Ir (Fm-3m), under (001)[110] shear, all other stress components relaxed
functional: DFT-r2SCAN
separation of the neighboring iridium atoms pulled apart most when sheared to 0% strain: 2.718 Å
separation of the neighboring iridium atoms pulled apart most when sheared to 1.4% strain: 2.732 Å
separation of the neighboring iridium atoms pulled apart most when sheared to 3.5% strain: 2.754 Å
separation of the neighboring iridium atoms pulled apart most when sheared to 7% strain: 2.796 Å

P on Ta's site in amorphous Ta4N5, mean over sites
functional: DFT-r2SCAN
remark: not checked against measurements; a learned potential made the glass
E_sub with μ_P and μ_Ta set to the bulk elements: 1.91 eV

vacancy of oxygen at the 180-degree domain wall on (110) in polar orthorhombic (Pca21) Hf0.5Zr0.5O2, with the tetragonal pattern reversed and the polar layers in register, cations ordered in planes that alternate along c, charge 0, defect at (0.25, 0.25, 0.25) of the non-polar parent's cell, 4-fold O site, one defect per 74 Å² of wall, wall moving with oxygen crossing the cation plane
functional: HSE06 on r2SCAN+rVV10 geometries
remark: not checked against measurements; depends on the cell's width
domain-wall step barrier through the defect, easier direction: 0.250 eV
barrier to the wall stepping through the defect in the less favourable direction: 0.289 eV
overall energy barrier for the domain wall to pass the defect, easier direction: 0.316 eV
overall barrier to wall passage through the defect, higher-barrier direction: 0.342 eV
domain-wall motion barrier without the defect, for the same wall area: 0.283 eV

amorphous SiO2 with 4.1 OH per nm², reaction [C4H10O3P]* + Ru(chd)(CO)3 → [C4H10O3P]Ru(chd)(CO)2* + CO (Ru(chd)(CO)3 = tricarbonyl(1,3-cyclohexadiene)ruthenium) at a full inhibitor layer of butylphosphonic acid (bound by BuPO3H2 + OH* → PC4H10O3* + H2O; 3.4 per nm²), less one molecule per cell,, 1.45 nm² cell, gas at 10 Pa
functional: transition-state theory on ωB97M-V//r2SCAN+rVV10
remark: not checked against measurements; one patch of a glass that a learned potential made; the slab has a lower form; with estimated vibrations
Arrhenius activation energy for desorption of the gaseous product at 250 °C: 0.18 eV
decadic logarithm of the rate constant for release of the gaseous product from the surface in s⁻¹ at 250 °C: 11.7

otherwise hydrogen-terminated Si(110) surface, reaction Ge2H6(g) → GeH3* + GeH3* (dissociative adsorption; GeH3 goes to the Si atom and GeH3 to the Ge atom) at two bonded surface atoms (bare Si and bare Ge), periodic surface cell, 1.25 nm²
functional: RPBE//r2SCAN+rVV10
remark: r2SCAN+rVV10 missed its lab check on barriers; other bonds change too; the product isn't quite the equation's
backward reaction barrier: 0.65 eV

antipolar Pbca-Hf0.5Zr0.5O2 with 6.25% of the host cations replaced by scandium and 1.56% of the oxygen sites left vacant to compensate, in-plane cell vectors of the polar phase's (001) plane scaled by +1% biaxial strain, own orientation of lowest energy, one special quasi-random Hf15Zr15Sc2O63 cell
functional: HSE06 on r2SCAN+rVV10 geometries
remark: not checked against measurements
computed VBM–CBM gap (counting any defect levels): 5.14 eV

InGaZnO4 in a low-density amorphous state at 4.75 g/cm³, O atom (neighbours Ga at 1.83 Å (which has 4 O), Ga at 1.84 Å (4 O), Zn at 1.99 Å (4 O)), no defects, quench #1
functional: r2SCAN ΔSCF
remark: not checked against measurements; a learned potential made the glass
ΔBE(O 1s) relative to the O mean in the defect-free film: 0.54 eV

oxygen vacancy with incorporated hydrogen near the interface between amorphous Al2O3 and the amorphous InGa3Zn2O8 beneath it, 1.1 Å from interface 1 on the amorphous InGa3Zn2O8 side
functional: HISS
remark: one site in one model; a metastable level in HSE06; the glass itself may hold the carrier; the passivant doesn't stay bonded at the defect; includes a wider rearrangement of the stack; the same calculation in HSE06 missed its lab check
ε(+2/+1) − E_VBM, a-InGa3Zn2O8: 3.04 eV

elementary step Ta(NH)Cl5* → Ta(NH)Cl4* + Cl* on the N-terminated (10-11) surface of ε-phase TaN
functional: harmonic transition-state theory on RPBE//rev-vdW-DF2
log10 of the forward rate constant in s⁻¹ at 200 °C: 12.4
log10 of the forward rate constant in s⁻¹ at 300 °C: 12.4
log10 of the forward rate constant in s⁻¹ at 400 °C: 12.4

layer of adsorbed C5H5 on a W(110) slab, cell cross-section 1.78 nm^2
functional: rev-vdW-DF2
work function for an areal density of 3.9 adsorbates per nm²: 3.63 eV
q_Bader per adsorbate (average, 3.9 nm⁻²): -1.16 e

the Σ19 (331)[1-10] symmetric tilt grain boundary in rock-salt TaC
functional: PBEsol + Landauer transport
remark: the same calculation in r2SCAN missed its lab check on pure metals' clean boundaries
RA: 2.43 fΩ m²
mean electron reflection probability: 72.9 %
Landauer conductance per unit cross-sectional area: 0.2994 ×10¹⁵ S/m²

the reaction CH3C(CH)NCCHN* → CH3C(CH)NC* + HCN* on Co/Si-terminated CoSi(100)
functional: harmonic transition-state theory on r2SCAN+rVV10//rev-vdW-DF2
remark: the same calculation in rev-vdW-DF2 missed its lab check on barriers; the slab's lower magnetic state isn't used
log10 of the forward rate constant in s⁻¹ at 200 °C: 1.6
log10 of the forward rate constant in s⁻¹ at 300 °C: 3.7
log10 of the forward rate constant in s⁻¹ at 400 °C: 5.2
log10 of the backward rate constant in site⁻¹ s⁻¹ at 300 °C and unit coverages: 4.0

Y-doped wurtzite GaN with Y on 16.7% of cation sites, (0001) film, +3% epitaxial strain, one Ga40Y8N48 SQS supercell
functional: DFT-r2SCAN
remark: not checked against measurements
a-axis lattice constant: 3.391 Å
unit-cell edge c: 5.137 Å

a-In-Zn-O (cation ratio In:Zn = 1:3), Zn atom (bonded to 5 O; 3.13 Å from the defect) at interstitial H (charge -1; as H on metal; nearest metals Zn at 1.7 Å, Zn at 1.8 Å, Zn at 2.5 Å, Zn at 2.6 Å and Zn at 3.0 Å)
functional: HSE06 on r2SCAN geometries
remark: such values missed their lab check; a learned potential made the glass; usually not the lowest form at this charge; includes a lasting rearrangement of the glass
⁶⁷Zn quadrupolar coupling constant C_Q: -21.4 MHz

a-Ga-Zn-O (cation ratio Ga:Zn = 1:5), O atom (bonded to 4 Zn; 3.26 Å from the defect) at an O vacancy (charge +2; the missing O was bonded to 1 Ga and 3 Zn; nearest metals Zn at 2.3 Å, Zn at 2.4 Å, Ga at 2.7 Å, Zn at 2.7 Å and Zn at 3.2 Å)
functional: LAK on r2SCAN geometries
remark: such values missed their lab check; a learned potential made the glass
¹⁷O quadrupolar coupling constant C_Q: -1.67 MHz

fcc Cu Σ9 (221)[1-10] symmetrical tilt grain boundary with Cl impurity, one segregated atom for every 0.77 nm² of boundary
functional: RPBE
remark: the same calculation in r2SCAN missed its lab check
lowest segregation energy, referenced to a substitutional site in bulk Cu (negative values favour segregation): -0.64 eV

Sn adatom on free-standing 1H-TaS2 monolayer with a Ta monovacancy
functional: rev-vdW-DF2
remark: the same calculation in r2SCAN+rVV10 missed its lab check
E_bind at the most favourable binding site, free-atom reference, positive when bound: 5.35 eV
energy of the transition state for crossing the sheet, with the free atom as zero: -4.33 eV
adsorption energy at the most stable site relative to bulk Sn, negative if more stable than the bulk: -2.06 eV
relative energy of the pass-through transition state (zero: Sn atom in its bulk): -1.04 eV
energy relative to an adatom on the pristine sheet at its deepest site: -1.47 eV
energy at the top of the pass-through path measured from the adatom state on the pristine monolayer: -0.45 eV

amorphous mixed oxide of indium, gallium and zinc in the atomic proportions 4:2:3, O atom (bonded to 3 In; 2.69 Å from the defect) at interstitial H (charge -1; as a hydroxyl; nearest metals In at 2.6 Å, In at 2.8 Å, Zn at 2.8 Å, In at 2.9 Å and Zn at 3.0 Å)
functional: LAK on r2SCAN geometries
remark: such values missed their lab check; a learned potential made the glass; it may ionize in a larger cell; metals trap two of the electrons, and in HSE06 such forms are almost never as stable as charge +1
¹⁷O quadrupolar coupling constant C_Q: 4.69 MHz

hydroxylated monoclinic HfO2(001), with 7.6 bridging OH per nm², reaction O-H* + AlMe2(OiPr) → O-AlMe(OiPr)* + CH4 (first ligand exchange), 1.06 nm² cell
functional: r2SCAN+rVV10
ΔE_ZPE for the forward barrier from the adsorbed state: -0.09 eV
ΔZPE‡ relative to the separated reactants: -0.04 eV
ZPE contribution to the adsorption energy of the intact reactant: 0.05 eV
ΔZPE (separated reactants → separated products): 0.03 eV

layer-ordered wurtzite GaN with Sc on 16.7% of cation sites, all in every second (0001) cation layer, no applied stress, Ga40Sc8N48 supercell, polarization reversed uniformly by way of the layered hexagonal phase
functional: DFT-PBEsol
remark: the same calculation in r2SCAN+rVV10 missed its lab check; real films switch at far lower fields
E_c,int from the path's maximum slope, forward direction: 31.8 MV/cm
backward intrinsic coercive field (maximum-slope estimate from the switching path): 31.8 MV/cm

interstitial H near the interface of Hf0.5Zr0.5O2/SiO2 on Si(001), 0.3 Å into the amorphous SiO2 from interface 4, the lower (001) face of Si against SiO2, bonded to 1 O at charge +1, bonded to 1 Si at charge -1, Fermi level at the VBM of Si, against H2 molecules
functional: DFT-r2SCAN
remark: one site in one model; its depth differs with its charge; not checked against measurements
defect formation energy in charge state -1: 1.05 eV

SiO2 layer on Si(001), Si dangling bond (backed by three Si, a centre of the Pb family) near the interface, 0.9 Å into the Si from interface 1, total charge +1, reaction: Si-H + H on an anion → bare Si + H2
functional: DFT-r2SCAN
remark: one path at one site in one model; the H2 is bound to the site; may include a change elsewhere in the stack; the same calculation in HSE06 missed its lab check
ΔE_TS relative to a lone neutral dangling bond, H2 gas and a hole at E_v of Si: 0.84 eV
product-state energy referenced to the neutral dangling bond alone, gaseous H2 and a hole at the valence band edge of Si: 0.44 eV

Cu on W's site in free-standing monolayer 2H-WS2
functional: DFT-HSE06
remark: such sites, shapes and spins missed their lab check
Bader charge on Cu (q = -1): 0.69 e
shortest Cu–S interatomic distance at charge -2: 2.31 Å
Bader charge on Cu (q = -2): 0.70 e

gaseous In(OiPr)3, name: triisopropoxoindium
functional: ωB97X-D3(BJ)
In Hirshfeld charge: 0.73 e
Hirshfeld charge on each isopropoxo ligand: -0.24 e

tetragonal P42/nmc HfO2 with Ce substituting 9.38% of the cations, stress-free, Hf29Ce3O64 SQS supercell, one configuration
functional: DFT-PBEsol
remark: not checked against measurements
average ion-clamped dielectric constant ε_∞: 5.48

solid Sn(C4H10Se)2Cl4 (C4H10Se has SMILES CC[Se]CC), molecular crystal, sp. gr. P21/c, Z(primitive) = 2
functional: rev-vdW-DF2
remark: this method missed its lab check on differences between like compounds
zero-point energy change on sublimation: -3.9 kJ mol⁻¹

CH3CH(CH3)CH(CH3)CH3_ads on ruthenium (0001)
functional: detailed balance with unit sticking on rev-vdW-DF2
remark: this method missed its lab check on binding energies
lg(k_des/s⁻¹) at T = 200 °C: 8.7
lg(k_des/s⁻¹) at T = 300 °C: 9.9
lg(k_des/s⁻¹) at T = 400 °C: 10.7

gas-phase RuF(OH) fragmentation yielding RuF and OH
functional: B2GP-PLYP-D3(BJ)//ωB97X-D3(BJ)
remark: not checked against measurements
dissociation energy at 0 K: 4.12 eV

Cl-substituted rutile TiO2(110) (initially bare, 5.2 O/nm² replaced, 2 Cl per O), reaction O(surface) + Cl2(g) → 2 Cl(surface) + 1/2 O2(g), 1.15 nm^2 surface supercell
functional: r2SCAN+rVV10
remark: not checked against measurements; a rebuilt layer, which a real surface needn't reach; sensitive to the slab's thickness
avg. reaction energy, zero to current coverage: -0.08 eV

B4 C1 (Cm), Sb_C defect, at the 2a Wyckoff position with 6 B nearest neighbours, average distance 1.74 Å
functional: DFT-r2SCAN
distance between Sb and its nearest neighbor B in the +1 charge state: 1.93 Å
off-centre displacement of the Sb atom at charge +1: 0.30 Å
distance between Sb and its nearest neighbor B in the -1 charge state: 1.97 Å
off-centre displacement of the Sb atom at charge -1: 0.39 Å

α-Si3N4 (P31c), Pt_Si defect, 6c site, 4-fold coordinated by nitrogen, average site–N distance 1.74 Å
functional: DD-RSH-CAM
PL band width W(300 K) for hole capture by the -2 state: 0.65 eV

amorphous MoO3 with 4.1 × 10¹⁴ OH/cm² (model of Mo native oxide), reaction [C6H5N]H* + Hf(NMe2)4 → [C6H5N]Hf(NMe2)3* + HNMe2 (Hf(NMe2)4 = tetrakis(dimethylamido)hafnium) at a full inhibitor layer of aniline (bound by aniline + OH* → C6H6N* + H2O; 2.7 per nm²), less one molecule per cell,, simulation cell cross-section 1.46 nm²
functional: optB88-vdW//r2SCAN+rVV10
remark: not checked against measurements; one patch of a glass that a learned potential made
reaction energy with the products still adsorbed, referenced to the separated reactants: -1.73 eV
net reaction energy with reactants and products at infinite separation: -0.94 eV